Calculated properties

crystal; space group; functional; r2SCAN λep at a hole doping of 0.05 h⁺/atom; ω_log (r2SCAN, 0.05 holes/atom) [meV]; Tc (anisotropic, r2SCAN, 0.05 holes/atom) [K]; superconducting Tc at 0.05 holes/atom (r2SCAN) [K]
zinc-blende GeSi; F-43m; r²SCAN; 0.253; 27.0; 0.0; 0.0
Ag3P11; Cm, monoclinic; r²SCAN; 0.599; 11.0; 2.6; 2.3
pyrite-type ZnSe2; Pa-3, cubic; r²SCAN; 0.14; 14.1; 0.0; 0.0
KLi2As; Pmmn; r²SCAN; 0.251; 25.4; 0.0; 0.0
AlSe; R3m; r²SCAN; 0.369; 11.6; 0.3; 0.3
rhombohedral Al4C3; -; r²SCAN; 0.223; 34.9; 0.0; 0.0
BaSn2P2; R-3m, rhombohedral; r²SCAN; 0.142; 14.6; 0.0; 0.0
Tb2MgS4; Fd-3m; r²SCAN; 0.184; 15.6; 0.0; 0.0
Cu2HgGeSe2S2; C2; r²SCAN; 0.148; 11.4; 0.0; 0.0
chalcopyrite CuGaTe2; -; r²SCAN; 0.123; 10.0; 0.0; 0.0
Ag2HgSnTeS3; Cm, monoclinic; r²SCAN; 0.201; 8.8; 0.0; 0.0
stannite Cu2CdSiTe4; -; r²SCAN; 0.14; 9.9; 0.0; 0.0
chalcopyrite MgSiAs2; I-42d, tetragonal; r²SCAN; 0.54; 18.2; 3.1; 2.9
Cu2ZnSnTe3Se; Cm, monoclinic; r²SCAN; 0.118; 9.1; 0.0; 0.0
CuAu-I ordered InGaAs2; -; r²SCAN; 0.208; 13.9; 0.0; 0.0
Sr3AsP2; P-62m, hexagonal; r²SCAN; 0.201; 13.9; 0.0; 0.0
cinnabar (HgS); -; r²SCAN; 0.185; 7.7; 0.0; 0.0
CuCdGaS3; Cm, monoclinic; r²SCAN; 0.084; 12.5; 0.0; 0.0
CuAu-ordered InAlAs2; P-4m2, tetragonal; r²SCAN; 0.259; 14.6; 0.0; 0.0
Cu2HgSnSe3S; Cm; r²SCAN; 0.117; 9.3; 0.0; 0.0
In8As7P; F-43m, cubic; r²SCAN; 0.196; 12.1; 0.0; 0.0
HgGaSbTe; R3m; r²SCAN; 0.184; 8.0; 0.0; 0.0
Zn4BeS5; I-4m2, tetragonal; r²SCAN; 0.131; 19.5; 0.0; 0.0
ScInTe3; Cmc21; r²SCAN; 0.207; 7.2; 0.0; 0.0